Computed values

formula; symmetry; case; theory; remark; result
Ag3FeC6N6; P-31m; P_C center, 1 of 12 replaced; optB88-vdW; doubtful: it includes the strain energy of another functional's geometry; substitution energy -0.40 eV
Pt2Cu3Al4; P2/m; Zn substituting for Cu (next to 5 Al, 2 Cu and 3 Pt), 1 in 12; PBEsol; -; D(E) averaged from about 0.4 eV below to about 0.4 eV above E_F 0.353 states/eV per atom
CaCdPH; P63mc; (11-20) surface, 6.3 Å film; HSE06; -; surface energy γ 0.72 J/m²
L10 IrV(101) slab; -; d_slab = 4.4 Å; r2SCAN; -; surface energy γ 2.43 J/m²
IrCoNi2Al4; R-3m; Pd substituting for Ir, 1 in 4; r2SCAN; -; substitution energy 0.42 eV
Ir3RuSi2; Pmc21; Pt_Ir center (next to 6 Ir, 2 Ru and 5 Si), 1 of 12 replaced; r²SCAN+rVV10; doubtful: it includes the strain energy of another functional's geometry; substitution energy -0.05 eV
Zn2SiO4; I-42d; Mo substituting for Zn, 1 in 16; PBEsol; -; substitution energy 4.16 eV
RuMoTa4C2N4; Cm; -; r2SCAN; -; "mean nearest-neighbour (NN) distance of molybdenum for a coordination number of 6 2.168 Å; mean nearest-neighbour (NN) distance of ruthenium for a coordination number of 6 2.265 Å"
PdCu2GeSe4; I-42m; Cl_Se center, 1 of 16 replaced; r2SCAN; -; "lattice parameter a 5.775 Å; c-axis length 10.46 Å; average of the 4 shortest interatomic distances from the doping site 2.793 Å; ΔV_atom/V_atom 0.466 %"
GaFe6Si; P4/mmm; Os_Fe center (site 2 of 3), 4.17% Os-doped; PBEsol; -; "D(E) averaged from about 0.4 eV below to about 0.4 eV above E_F 1.010 states/eV per atom; spin polarization ratio near the Fermi energy 5.23 %; net spin magnetisation per cell 40.24 μ_B; maximum site-projected spin moment 2.563 μ_B"
ordered Cd0.5Hg0.5S0.5Te0.5; I212121; neutral V_Hg center, 32-atom host supercell, chemical potentials taken from the elemental phases; r2SCAN; -; formation energy E_f 1.99 eV
TaSi2; P3212; Fe_Ta center, 1 of 9 replaced; OFR2; -; D(E) averaged from about 0.4 eV below to about 0.4 eV above E_F 0.310 states/eV per atom
stannite SnCdAg2S4; -; Bi_S center, 1 of 16 replaced; RS-DDH; -; calculated highest occupied to lowest unoccupied eigenvalue gap 0.000 eV
Zn2Ag2Ba(100) slab; I4/mmm; d_slab = 9.4 Å; WC; -; work function φ 2.93 eV
SnZn2Ag2(100) slab; P4/mbm; d_slab = 11.7 Å; PBEsol; -; "average nearest-neighbor distance ⟨d_NN⟩ 2.706 Å; slab thickness between the outermost nuclei 10.26 Å; closest atom–atom distance 2.506 Å"
SnInZr; Cmcm; neutral V_In center, 36-atom simulation cell; HSE06; -; D(E) averaged from about 0.4 eV below to about 0.4 eV above E_F 0.395 states/eV per atom
SnPd6La2; P-3m1; -; PET-OMAD-S (machine-learned potential); -; formation energy per atom -0.75 eV per atom
alpha-As2Te3; -; Mo_Te center (site 1 of 3), 1 of 18 replaced; rev-vdW-DF2; doubtful; "net spin magnetisation per cell 0.009 μ_B; maximum site-projected spin moment 0.006 μ_B"
CoNb2Si2; C2/m; -; PBEsol+DMFT; -; "largest local d moment surviving at long times in the paramagnet 0.149 μ_B; largest instantaneous d-electron local moment 1.732 μ_B; quasiparticle mass enhancement 1/Z 1.215"
Sn3Pd2; P63/mmc; Ag_Pd center, 1 of 12 replaced; r²SCAN+SOC; -; D(E) averaged from about 0.4 eV below to about 0.4 eV above E_F 0.339 states/eV per atom
Al2Pd; Fm-3m; Pt_Pd center, 12.5% Pt-doped; HSE06; -; D(E) averaged from about 0.4 eV below to about 0.4 eV above E_F 0.339 states/eV per atom
SnGaMn; -; (001)-oriented film, thickness ≈ 12 Å, Zn substituted for the outermost Sn; HSE06; -; calculated energy gap 0.00 eV
Ag3Sr5; Fmmm; neutral Ag_i center, 32-atom simulation cell; PBEsol; -; D(E) averaged from about 0.4 eV below to about 0.4 eV above E_F 0.686 states/eV per atom
WPt5Zn4; P4/mmm; (110) surface, 5.9 Å film; PBEsol; -; work function φ 4.90 eV
YbOBr; P4/nmm; two-dimensional crystal, 3-layer slab; HSE06+D3(BJ); 4f levels left out; E_vac − E_VBM 8.04 eV
SnNiNb(110) slab; F-43m; d_slab = 8.4 Å; mBEEF; doubtful: it includes the strain energy of another functional's geometry; surface energy γ 1.51 J/m²
AlNi2P(010) slab; P21/c; d_slab = 8.2 Å; MACE-MPA-0 (machine-learned potential); -; surface energy γ 1.47 J/m²
La2Si2O7; P1; S_O center (site 1 of 14), 1 of 28 replaced; HSE06; -; "lattice parameter a 6.742 Å; unit cell dimension b 7.082 Å; c-axis length 7.103 Å; mean dopant–nearest-neighbour distance 2.062 Å; ΔV_atom/V_atom 2.450 %"
ordered W0.25Mo0.75STe; Pmm2; neutral V_S center (next to 3 Mo), 24-atom simulation cell; r²SCAN+rVV10; -; calculated highest occupied to lowest unoccupied eigenvalue gap 0.123 eV
La5AuSn2; Pbam; -; HSE06; -; calculated energy gap 0.00 eV
Sr3Si5; P31m; -; MS-B86bl; -; D(E) averaged from about 0.4 eV below to about 0.4 eV above E_F 0.294 states/eV per atom
ordered WS1.5Te0.5; C2/m; -; r²SCAN+D3(BJ); -; mean atomic volume 19.8 A^3/atom